Computed values

Crystal  Space group  Case  Functional  Remark  Result
TiNb5Co3Ni3  Imm2  -  WC  -  density of states within about 0.4 eV of the Fermi energy 1.032 states/eV per atom
monoclinic Mg2GaGe  P2_1/m  neutral Ga self-interstitial, 32-atom supercell  SG4  -  density of states within about 0.4 eV of the Fermi energy 0.306 states/eV per atom
orthorhombic Hf4Zr2GaSb2  Amm2  -  optB86b-vdW  doubtful: it includes the strain energy of another functional's geometry  formation energy per atom -0.58 eV per atom
orthorhombic Co3NiCu3(010) slab  Imm2  film thickness 7.0 Å  GGA-PBEsol  -  E_vac − EF 4.77 eV
tetragonal V2In(100) slab  I4/mmm  film thickness 7.9 Å  HSE  -  density of states within about 0.2 eV of the Fermi energy 0.619 states/eV per atom
tetragonal MgCoGe(100) slab  P4/nmm  film thickness 17.3 Å  r²SCAN  -  γ_surf 1.52 J m-2
Fe2CoNi  R3m  (11-20) surface, 4.9 Å film  EAM (force field)  doubtful: the cells may differ in a second way, such as a distortion that only some of them made, so their differences needn't come from the stated change  γ_surf 1.92 J m-2
InAl2BP4  Pm  Si substituting for P (site 4 of 4), 1 in 16  HSE  -  calculated widest DOS gap near the Fermi level EF 1.059 eV; calculated HOMO-LUMO energy gap ΔEHL 0.000 eV
rhombohedral BaAl2B2O7  R32  -  r²SCAN  -  formation energy per atom -3.11 eV per atom
orthorhombic Hg2ZnO3(100) slab  Cmc2_1  film thickness 10.5 Å  HSE  -  IP 5.92 eV
trigonal Co2AlSi2  P-3m1  Si-site Mg, 16.7% Mg substitution  r²SCAN  -  lattice constant a 3.930 Å; c-axis lattice parameter 4.671 Å; average distance from the dopant site to its 11 nearest neighbors 2.639 Å; relative change in mean atomic volume 3.861 %
Ta5W  Cmmm  -  HSE  doubtful: it includes the strain energy of another functional's geometry  formation energy per atom -0.03 eV per atom
MgZn4CdHg4Se4Te6  P1  -  PET-MAD-S 1.6+D3(BJ) (machine-learned potential)  -  cell volume per atom 29.3 Å³/atom
hexagonal ScZn2  P6_3/mmc  neutral Zn-site vacancy (12-fold site), 36-atom supercell  r²SCAN  -  mean outward NN displacement Δr around the defect -0.004 Å; maximum atomic displacement in the host lattice 0.079 Å
tetragonal Zr3Fe  P4/mmm  -  GGA-PBEsol  -  lowest optical phonon frequency at Γ (imaginary shown as negative) 93.39 cm^-1
tetragonal InAlSb2  P-4m2  neutral Sb-site vacancy (next to 4 Al), relative to the pure elements, supercell of 32 atoms  r²SCAN  -  formation energy 4.03 eV